Calculated properties

When GeSi₂O₆ in C222 ((100) plane strained biaxially by -1%) is calculated with DFT-PBEsol, the CBM effective mass is 0.55 m0. We ran GFN1-xTB (tight binding) on ZrS2 in Pa-3 and found that its cell volume per atom is 21 Å³/atom. When Bi2SbTe2S in P-3m1 is calculated with MACE-MPA-0 (machine-learned potential), the C44 is 36.52 GPa, the Poisson's ratio (Hill) is 0.393, the speed of sound (longitudinal, polycrystalline) is 2.946 km s⁻¹, the speed of sound (shear waves, polycrystal) is 1.239 km s⁻¹ and the elastic Debye temperature θD is 134.1 K. We ran DFT-PBE on rock salt AgCl in Fm3̄m (under biaxial strain of +3% in the (110) plane, other dimensions fixed) and found that its wavenumber of the lowest-lying optical phonon at the Brillouin zone centre (negative if imaginary) is 49.32 cm^-1, its mean electronic dielectric constant ε∞ is 4.771 and its mean long-wavelength refractive index is 2.184. Experimentally, unstrained AgCl (Fm-3m) has an electronic permittivity of 3.92 (298 K) and a refractive index of 2.0105 (at 1500 nm, 297.05 K). When Li₉Si₄ in P6₃/mmc is calculated with DFT-PBE, the density of states N(E) averaged over approximately EF ± 0.4 eV is 0.207 states/eV per atom. When SnGeSi₂O₈ in C2/m is calculated with DFT-PBEsol, the ε(0) is 13. We ran DFT-PBE on a freestanding sheet of MoWS₂Se₂ (biaxial in-plane strain ε = +2.25%) and found that its nearest-neighbor distance averaged over all atoms is 2.474 angstrom, its thickness between the outermost atoms is 3.325 angstrom, its minimum first-shell distance around S is 2.434 angstrom and its maximum first-shell bond length around sulfur is 2.438 angstrom. When Ba₄KSb₃O in I4/mcm ((010) plane strained biaxially by -1.5%) is calculated with DFT-r2SCAN, the strain energy Es is 2.873 meV atom⁻¹ and the avg. in-plane stress (+ = tension) is -0.857 GPa. We ran DFT-PBEsol on NbP in Fm3̄m and found that its cell volume per atom is 16 Å³/atom. We ran DFT-PBEsol on ZnSiN2 in R3m (-1.5% uniaxial strain along [11-20]) and found that its unit-cell edge length a is 3.060 angstrom, its unit cell dimension c is 15.53 angstrom, its density is 4.856 g cm⁻³, its nearest-neighbor distance averaged over all atoms is 1.774 angstrom, its minimum first-shell distance around N is 1.652 angstrom and its maximum first-shell bond length around nitrogen is 2.091 angstrom. When Al₂Ga₃InP₆ in R3 is calculated with GFN1-xTB (tight binding), the bulk modulus B0 is 71 GPa. When PdSr₂O₃ in Immm ((001) plane strained biaxially by +3.6%) is calculated with DFT-PBE, the maximum first-shell bond length around strontium is 2.801 angstrom and the (001) out-of-plane strain is -1.557 %. When Sn₂CuPd in Pnnm is calculated with WC (remark: without LO-TO splitting), the highest Γ-point phonon frequency is 231 cm^-1. We ran LDA (VWN) on W4S5Se3 in Pm (Pm order with 25% unlike pairs) (remark: doubtful: it includes the strain energy of another functional's geometry) and found that its energy difference ΔE with respect to the Pm arrangement having 35% dissimilar-atom pairs is -1.019 meV atom⁻¹. We ran DFT-PBEsol on AlGaCu₂O₄ in P3̄m1 (+1% [0001] uniaxial strain) and found that its strain energy Es is 1.465 meV atom⁻¹ and its uniaxial stress (tension positive) is 4.713 GPa. We ran DFT-PBE on Pt₃PdSiGe₃ in Pm (under biaxial strain of -1.5% in the (001) plane, other dimensions fixed) and found that its density of states N(E) averaged over approximately EF ± 0.2 eV is 0.281 states/eV per atom.